AM05 run on Rb2NaBeF6 (rubidium sodium beryllium fluoride) in Fm-3m, cubic (remark: doubtful: the average over energy may be far from the value at the Fermi level itself, and can even change the other way) finished: density of states within about 0.2 eV of the Fermi level = 1.382 states/eV per atom
r²SCAN run on CsNO3 (caesium nitrate) in Pmmn, orthorhombic, +2% biaxial strain in the (100) plane finished: lowest optical phonon at the zone centre (negative if imaginary) = 43.59 cm⁻¹, mean electronic relative permittivity = 2.366, long-wavelength refractive index (mean over directions) = 1.538; vs experimental value: unstrained CsNO3 (hexagonal, P31): refractive index = 1.55
r²SCAN run on Y2CdCu3 in P4mm finished: density = 6.993 g/cm³, mean distance to the nearest neighbour = 2.757 Å, lattice constant a = 3.472 Å, lattice constant c = 9.475 Å, mean distance from the Cd site to its 14 nearest neighbours = 3.181 Å
HSE06 run on ordered In0.5Al0.5As0.25Sb0.75 in Pmm2, orthorhombic finished: calculated smallest direct gap = 0.976 eV, hole mass (harmonic mean over directions) = 0.138 m_e